Calculated properties

clean (110) facet of Mo, reaction [C4H10N]* + MoCl5 → Cl* + [C4H10N]MoCl4 at a full inhibitor layer of butylamine (bound by BuNH2 → C4H10N* + ½ H2; 5.9 per nm²), surface cell area 1.54 nm² by optB88-vdW//r2SCAN+rVV10 (remark: not checked against measurements) -> reaction energy from the separated reactants to the adsorbed products -0.78 eV, reaction energy to the fully separated products, referenced to the separated reactants 0.22 eV
the gas-phase dissociative electron attachment e⁻ + HfBr(NMe2) → HfBr + NMe2⁻ by B2GP-PLYP-D3(BJ)//ωB97X-D3(BJ) (remark: not checked against measurements; the spin-orbit correction may lower a closed shell slightly too much; spin-contaminated) -> thermochemical threshold at 0 K 3.81 eV
single gas-phase pair of neutral La and Tl atoms, lowest-energy electronic solution found, vs. two non-interacting atoms by scalar-relativistic r2SCAN (remark: not checked against measurements; r2SCAN's free La atom has a configuration that isn't the lowest in CCSD(T); lacks spin-orbit coupling, which matters here) -> two-body interaction energy at 2 Å separation 7.221 eV, two-body interaction energy at 2.2 Å separation 2.773 eV, two-body interaction energy at 2.4 Å separation 0.495 eV, two-body interaction energy at 2.6 Å separation -0.783 eV, two-body interaction energy at 2.8 Å separation -1.379 eV
initially bare amorphous-phase HfO2 with 10.0 × 10¹⁴ S atoms/cm² incorporated in place of O, 1.20 nm² supercell by r2SCAN+rVV10 (remark: a rebuilt layer, which a real surface needn't reach; one patch of a glass that a learned potential made; the slab may be too thin) -> average Bader charge before modification on lifted surface Hf bonded to 5 added S 2.67 e, mean Bader charge on the modified surface, lifted Hf bonded to 5 added S 2.19 e
Si22C22O33H66 supercell representing low-k OSG (SiCOH) with one terminal methyl per Si, reaction Si-O + HBr → Si-Br + H-O of one molecule with one Si-O bond, before reaction, with the molecule sitting by one 1.63 Å bond taken as typical, where the attacked silicon bonds to 3 O and 1 C and the departing oxygen bridges 2 Si at 133° by r2SCAN+rVV10 (remark: the glass is a bond-switching model) -> distance between the attacked Si and the leaving O 1.64 angstrom, distance of the molecule's bromine atom from the attacked silicon atom 3.89 angstrom, distance of the transferred hydrogen atom from the molecule's bromine atom 1.45 angstrom, r(leaving O···transferred H) 1.87 angstrom
alpha-cristobalite SiO2 (101) surface carrying 4.9 × 10¹⁴ single silanols/cm², band of the bend of OH bonded to Si (the lower in wavenumber of 2 such; 3 modes per cell) at the reacting site after the step O-H* + SiPh(OMe)3 → O-SiPh(OMe)2* + MeOH, 1.6 nm² surface cell by r2SCAN+rVV10 (remark: not checked against measurements; the product may have lower forms) -> infrared intensity per cell for polarization perpendicular to the surface 110 km/mol
Mg and Zr co-doped wurtzite AlN (8.33% and 8.33% of cation sites, respectively), (0001) film, εxx = εyy = -3%, single SQS cell (Al40Mg4Zr4N48) by r2SCAN+rVV10 -> average effective coordination number of Al 4.0, mean bond length around Al 1.870 angstrom, average effective coordination number of Mg 4.0, mean bond length around Mg 2.019 angstrom, average effective coordination number of Zr 4.0, mean bond length around Zr 2.032 angstrom
α-AlF3(01-12) plus one AlF3 unit, reaction AlCl2* + F* + SiCl4(g) → AlCl3* + SiFCl3(g) at the added Al atom (originally bonded to 5 F), 1.92 nm² supercell by rev-vdW-DF2//r2SCAN+rVV10 (remark: not checked against measurements; a state may be metastable) -> ligand-uptake reaction energy 0.00 eV
uncovered (111) face of rhodium, N atom (bonded to 3 Rh of the surface) of adsorbed atomic N, adsorbed at a surface density of 1.01 × 10¹⁴ per cm² by RPBE ΔSCF on r2SCAN+rVV10 geometries (remark: not checked against measurements) -> N 1s binding energy shift relative to N bonded to 3 H in gas-phase NH3, with the work function of the adsorbate-free surface added -3.10 eV
hydroxylated α-Al2O3(0001) termination with 15.3 μ-OH/nm², Cl atom (in Cl2HHfO; bonded to Hf; accepting an H bond from O; Cl-Hf 2.43 Å) of the adsorbed product of the step O-HfCl3* + H2O → O-HfCl2(OH)* + HCl (earlier: HfCl4 binds at O-H and loses Cl as HCl), adsorbed at a surface density of 0.73 × 10¹⁴ per cm² by PBEsol ΔSCF on r2SCAN+rVV10 geometries (remark: not checked against measurements; the product may have lower forms) -> chemical shift ΔEb of the chlorine 2p3/2 binding energy relative to chlorine bonded to hafnium in HfCl4 vapour -3.07 eV
4H-SiC in P63mc, Cu on Si's site, 4H polytype, charge -2, spin 1/2, on the hexagonal site of Si, about Cs symmetry, nucleus: C with 3 Si at 1.82 to 1.85 Å and 1 Cu at 2.01 Å, 2.01 Å from the atom with the most spin, mean of 2 alike by HSE06 -> isotropic ¹³C hyperfine coupling constant 42.6 MHz, anisotropic ¹³C HFC A_aniso (A∥ = A_iso + 2A_aniso) 17.4 MHz, net spin within the atom's Voronoi cell 0.175 electrons, atomic s spin population ρs (PAW sphere) 0.009 electrons, l = 1 component of the spin population in the atom's PAW sphere 0.093 electrons
a-InGaZnO (In:Ga:Zn = 1:1:2), O atom (bonded to 1 In, 1 Ga and 2 Zn; 2.64 Å from the defect) at interstitial H (charge -1; as H on metal; nearest metals Zn at 1.6 Å, Zn at 1.9 Å, Zn at 2.6 Å, Ga at 2.8 Å and Zn at 3.2 Å) by r2SCAN (remark: not checked against measurements; a learned potential made the glass; usually not the lowest form at this charge; without the cell's charged background, about 0.2 eV higher per unit of positive charge; with the core hole its sign may differ) -> initial-state O 1s core-level shift (CLS) from the mean O binding energy in the defect-free film -0.16 eV, initial-state chemical shift of the O 1s XPS binding energy from the same atom's defect-free value -0.03 eV
substitutional Si impurity at a lattice site 2.3 Å beneath the (10-11) surface of Ru by r2SCAN+rVV10 on rescaled rev-vdW-DF2 geometries (remark: the same calculation in rev-vdW-DF2 missed its lab check on pure metals) -> E_f(Si_Ru) with respect to solid Si and Ru -0.40 eV, segregation energy ΔE_seg referenced to a like site 4.4 Å beneath the surface (negative values favour this site) 0.04 eV
(2×1)-reconstructed Si0.5Ge0.5(100) with each dimer atom capped by a single H, surface Ge atom (bonded to 2 H and 2 Ge; 0.1 Å above the adsorbate-free surface's top heavy atom) beside reacted H2O2 (split into 2 × OH (on Si)), adsorbed at a surface density of 0.82 × 10¹⁴ per cm² by r2SCAN+rVV10 (remark: one random arrangement of the alloy; other products may be lower) -> Ge–H bond length 1.54 angstrom, Ge-Ge bond distance 2.43 angstrom
the reaction SiH2CH3* → SiHCH3* + H* on Si-terminated C49-TiSi2(021) (axes a < c < b) by harmonic transition-state theory on rev-vdW-DF2 (remark: this method missed its lab check on barriers) -> log10 of the forward rate coefficient in s⁻¹ at 200 °C 9.5, log10 of the forward rate coefficient in s⁻¹ at 300 °C 10.1, log10 of the forward rate coefficient in s⁻¹ at 400 °C 10.5, lg(k_rev/s⁻¹) at 300 °C, site-normalised, unit coverages 9.2
C adsorbed on free-standing monolayer 1T-PtSe2 by r2SCAN+rVV10 (remark: the same atoms are lower as another defect; an unsure charge correction; such values missed their lab check) -> (+2/+1) double donor level above the valence band -0.54 eV, (+2/+1) double donor level below the conduction band 2.11 eV, position of the +2/+1 defect transition level relative to E_vac -6.49 eV